First-principles data

Crystal & Symmetry & System & Functional & Remark & Luminescence peak if a centre of charge +1 captures an electron radiatively [eV] \\
\hline
wurtzite CdS & P6$_{3}$mc, #186 & interstitial Pt atom & r²SCAN+rVV10 with HSE06 band edges & a lower state may be missing; such peaks were too low in GaN & 1.05 \\